When Ag4O4V (#82) (+1% equibiaxial strain in (100)) is calculated with GGA-PBE, the mean atomic volume is 16 A^3/atom.

When HgIn (#166) (-0.75% equibiaxial strain in (0001)) is calculated with PBE+D4, the mean density of states in a window of roughly ±0.2 eV centred on E_F is 0.439 states/eV per atom and the mean Fermi speed is 12.08 10⁵ m/s.

We ran PET-OMAD-S (machine-learned potential) on MgO2Zn (#31) (+1% equibiaxial strain in (001)) and found that its strain energy is 1.457 meV/atom and its avg. in-plane stress (+ = tension) is 1.896 GPa.

In the lab, unstrained BP (F-43m) shows a band gap of 2.02 eV. We ran GW (G0W0@PBE) on BP (F-43m) (on the lattice of BAs) and found that its calculated band gap E_g is 2.1 eV.

Measurements on HfZn2 (Fd-3m) find a band gap of 0 eV (cubic Laves, MgCu2 type, a metal, no gap). When C15 HfZn2 (#227) is calculated with AM05, the calculated band gap E_g is 0.0 eV.

When Ge3O8Zr (#6) (in the ZrTi3O8 lattice) is calculated with GGA-PBEsol, the calculated direct band gap is 2.528 eV.

When TaHfS3Te (P3m1) (at 0.5 GPa) is calculated with r2SCAN+D3(BJ), the lattice parameter a is 3.546 Å, the length of lattice vector c is 12.38 Å, the ρ is 7.184 g/cm³, the average nearest-neighbor distance is 2.552 Å and the average Ta-site bond length (6 nearest neighbors) is 2.501 Å.

When B2 AuCd (Pm-3m) is calculated with r²SCAN (remark: without LO-TO splitting), the ω_max(Γ) is 114 1/cm.

When AlAs6Ga2In3 (#5) is calculated with r2SCAN+D3(BJ), the m_h* (harmonic average over directions) is 0.112 mₑ.

Measurements on Fe0.5Ni0.5 (alloy, Fm-3m) find an ordered moment of 2.6 μB (for Fe, neutron diffraction and magnetometry). When L10 FeNi is calculated with r²SCAN, the mean density of states in a window of roughly ±0.2 eV centred on E_F is 0.604 states/eV per atom, the spin polarisation of the electronic states near the Fermi level is -55.71 % and the highest spin magnetic moment among all atomic sites is 2.917 μB.

When Ag3BrI5Li3 (#156) is calculated with PBE+D3(BJ), the calculated band gap E_g is 1.5 eV.

We ran PET-OMat-S (machine-learned potential) on Sc2In2GaN5 (R3m) and found that its mean atomic volume is 12 A^3/atom.

We ran MACE-MPA-0 (machine-learned potential) on CN4Zr5 (#87) and found that its Voigt–Reuss–Hill shear modulus is 149.6 GPa, its VRH-averaged elastic modulus E is 372.7 GPa, its C11 is 463.0 GPa, its C12 is 136.6 GPa, its C13 is 123.4 GPa and its C33 is 503.0 GPa.

When Zr2Al (I4/mcm) is calculated with GGA-PBEsol, the mean atomic volume is 20 A^3/atom.

When rock-salt BaTe (Fm-3m) is calculated with GW (G0W0@PBE), the calculated band gap E_g is 2.7 eV.

We ran DFT-LDA on trigonal Te (P3121) (+0.75% biaxial strain in the (11-20) plane) and found that its frequency of the lowest Γ-point optical mode (negative values denote imaginary frequencies) is 77.99 1/cm.